rev-vdW-DF2 predicts that Ag2Bi2O2SSe (P4mm) has a Debye characteristic temperature from elastic data of 251.4 K.